Simulation summary

* hexagonal YScH₂Br₄ (P6̄m2): r2SCAN+rVV10 mn* parallel to the (001) plane 4.2 m_e, electron effective mass along c 18 m_e
* monoclinic InIrSe₃ (C2/m): r2SCAN meta-GGA electron effective mass at 10° from [101] 0.22 m_e, b-axis electron effective mass 0.30 m_e, electron effective mass at 11° from [101̄] 0.54 m_e
* Rb4Ge3B6O17 (Cc): r2SCAN meta-GGA conduction-band effective mass normal to the (001) plane 0.54 m_e, electron effective mass along the a axis 0.61 m_e, b-axis electron effective mass 0.62 m_e
* monoclinic Mn₅VO₈ (C2/m): r2SCAN+U b-axis electron effective mass 3.0 m_e, electron effective mass at 2° from the c axis 12 m_e
* monoclinic K₂TlMoF₆ (P2₁/c): r2SCAN+U effective electron mass at 17° to the ab-plane normal 0.96 m_e, b-axis electron effective mass 1.1 m_e, me* (17° from [100]) 1.2 m_e
* monoclinic C₁₃H₇F₄N (P2₁): r2SCAN+rVV10 b-axis electron effective mass 2.0 m_e, electron effective mass at 2° from the c axis 30 m_e
* cerussite (lead(II) carbonate) (Pnma): r2SCAN meta-GGA b-axis electron effective mass 0.56 m_e, electron effective mass along c 0.58 m_e, electron effective mass along the a axis 0.88 m_e
* monoclinic K₂Cr(CO₃)(PO₄) (P2₁/m): r2SCAN+U b-axis electron effective mass 0.50 m_e
* monoclinic Rb₂N₂F (C2/m): r2SCAN meta-GGA electron effective mass along the a axis 0.79 m_e, b-axis electron effective mass 2.7 m_e, conduction-band effective mass normal to the (001) plane 14 m_e
* monoclinic RbCrSnSe₄ (Pm): r2SCAN+rVV10 electron effective mass along the a axis 0.33 m_e, b-axis electron effective mass 0.52 m_e, conduction-band effective mass normal to the (001) plane 4.5 m_e
* Sr3Fe2MoO9 (P-3m1): r2SCAN+U mn* parallel to the (001) plane 1.5 m_e, electron effective mass along c 3.8 m_e
* tetragonal Y₂TiMoO₈ (I4̄): r2SCAN meta-GGA mn* parallel to the (001) plane 2.5 m_e
* Rb2HfH6 (Ama2): r2SCAN meta-GGA electron effective mass along the a axis 0.84 m_e, b-axis electron effective mass 1.0 m_e, electron effective mass along c 3.0 m_e
* monoclinic TlGdSiSe₄ (P2₁): r2SCAN+rVV10 effective electron mass at 7° to the ab-plane normal 2.9 m_e, b-axis electron effective mass 4.3 m_e, me* (7° from [100]) 5.8 m_e
* orthorhombic Cs₂GeTe₄ (Pnma): r2SCAN+rVV10 b-axis electron effective mass 0.44 m_e, electron effective mass along the a axis 0.47 m_e, electron effective mass along c 0.96 m_e
* tetragonal KSn₂I₅ (I4/mcm): r2SCAN+rVV10 mn* parallel to the (001) plane 0.21 m_e
* CsTmSiS4 (P212121): r2SCAN+rVV10 b-axis electron effective mass 0.80 m_e, electron effective mass along the a axis 1.2 m_e
* CaGeTe2 (Pm): r2SCAN+rVV10 b-axis electron effective mass 0.16 m_e, me* (24° from [100]) 0.39 m_e, electron effective mass at 10° from [101] 0.73 m_e
* monoclinic C₅H₄NO₃PSn (P2₁/c): r2SCAN+rVV10 me* (6° from [100]) 4.5 m_e, b-axis electron effective mass 8.8 m_e, effective electron mass at 6° to the ab-plane normal 9.6 m_e
* Na2AgYBr6 (R3): r2SCAN+rVV10 mn* parallel to the (001) plane 0.98 m_e, electron effective mass along c 0.96 m_e
* KFe(SO4)2 (C2/m): r2SCAN+U electron effective mass along the a axis 17 m_e, b-axis electron effective mass 42 m_e
* orthorhombic RbKPt₂O₄ (Amm2): r2SCAN meta-GGA electron effective mass along the a axis 3.2 m_e
* Tl2CuI2F2 (P-1): r2SCAN+rVV10 effective mass of electrons in the [110] direction 1.3 m_e, electron effective mass at 9° from [11̄1̄] 4.9 m_e, electron effective mass at 7° from [101] 17 m_e
* tetragonal SrFeF₄ (I4/mcm): r2SCAN+U mn* parallel to the (001) plane 46 m_e